First-principles data

At the TASK level, AgBC4N4 (P-43m) (at 1.5 GPa) shows a mean electron mass of 2.82 electron masses.
According to vdW-DF3-opt2, orthorhombic lead magnesium selenide (PbMgSe2) (Pmmn) has a mean electron mass of 0.29 electron masses.
According to vdW-DF-C09, monoclinic GaRb6BAs4 (C2) (on the lattice of Cs6GaBAs4) has a mean electron mass of 0.31 electron masses.
At the PBEsol level, Li5PS4Cl2 (Amm2) (-3% uniaxial strain along [010]) shows a mean electron mass of 1.21 electron masses.
At the HSE06+D3(BJ) level, triclinic C2H7N3O2 (P-1) (at 4 GPa) shows a mean electron mass of 2.68 electron masses.
At the PBEsol level, BaBiCuTe3 (Cmcm) shows a mean electron mass of 0.16 electron masses.
According to r2SCAN+rVV10, tetragonal gallium aluminum arsenide (GaAl4As5) (I-4m2) (+2% uniaxial strain along [110]) (remark: doubtful) has a mean electron mass of 0.33 electron masses.
According to WC, rhombohedral barium scandium bismuth oxide (Ba2ScBiO6) (R-3) (remark: doubtful) has a mean electron mass of 0.53 electron masses.